Simulation summary

## cubic TiCu2Al (Fm-3m, no. 225), +3% strain applied along the [110] axis
PET-OMat-S (machine-learned potential) results
strain energy Es: 5.512 meV per atom
axial stress under uniaxial loading (tensile positive): 4.447 GPa

## cubic KAg3ZrSe4 (P-43m, no. 215), -0.8% strain applied along the [110] axis
LAK results
calculated minimum vertical band gap: 2.255 eV

## monoclinic Ba2MgCdZn2Se6 (C2/m, no. 12)
DFT (r2SCAN) results
low-frequency dielectric constant: 15.3

## Hf3N4 (C2/m), -1.5% biaxial strain in the (001) plane
DFT (PBEsol) results
remark: doubtful
one-third of the trace of the high-frequency dielectric tensor: 10.35
zero-frequency electronic refractive index (directional average): 3.217

## cubic N2H8AtCl (F-43m, no. 216)
rVV10 results
electron band mass: 0.28 m_e

## LiCu3 (Pmm2), on the lattice of PdCu3
DFT (r2SCAN) results
electronic density of states near the Fermi level (within about 0.2 eV): 0.299 states/eV per atom
directionally averaged bare plasma frequency: 7.314 eV
orientation-averaged ρλ product: 8.807 10⁻¹⁶ Ω m²

## KNaZn2Bi2 (P4mm)
DFT (r2SCAN) results
V/N: 29.0 Å³/atom

## monoclinic Ga2S2Se (Cc, no. 9), biaxially strained by -3% in the (001) plane, cell otherwise fixed
PET-OMat-S (machine-learned potential) results
min. optical phonon freq. at Γ (imag. as negative): 61.54 cm⁻¹